Simulation summary

Compound, Symmetry, Method, Mean distance from Zn to its 6 nearest neighbours [Å]
Zn2C3, "C2/m, no. 12", DFT-r2SCAN, 2.300